DFT results

missing N atom near the interface of amorphous Al2O3 with amorphous Si3N4, d = 5.2 Å from interface 2 into a-Si3N4, local coordination 3 × Si
functional: HISS
remark: one site in one model; a metastable level in HSE06; the same calculation in HSE06 missed its lab check
transition level above valence band of amorphous Si3N4 (+2/+1): 0.67 eV
transition level above valence band of amorphous Si3N4 (+1/0): 3.01 eV
transition level above valence band of amorphous Si3N4 (0/-1): 2.73 eV
transition level above valence band of amorphous Si3N4 (-1/-2): 3.82 eV

N vacancy near the interface of SiO2 on Si3N4 (model 2), d = 2.2 Å from interface 2 into a-Si3N4, local coordination 3 × Si
functional: TASK
remark: one site in one model; a metastable level in HSE06; not converged with the cell's size; the same calculation in HSE06 missed its lab check
transition level above valence band of amorphous Si3N4 (+3/+2): 2.01 eV

a Si vacancy near the interface of Si3N4 on Si(001), 2.5 Å into the Si from interface 1, at a site bonded to 4 Si
functional: HSE06
remark: one site in one model; includes a wider rearrangement of the stack; the carrier is trapped on other atoms nearby; its rebonding leaves an atom further out short of a bond; not converged with the cell's size; this method missed its lab check
transition level above valence band of amorphous Si3N4 (0/-1): 2.17 eV
transition level below conduction band of amorphous Si3N4 (0/-1): 2.27 eV
transition level above valence band of Si (-1/-2): 1.00 eV
transition level below conduction band of Si (-1/-2): 0.12 eV
transition level above valence band of amorphous Si3N4 (-1/-2): 2.53 eV
transition level below conduction band of amorphous Si3N4 (-1/-2): 1.91 eV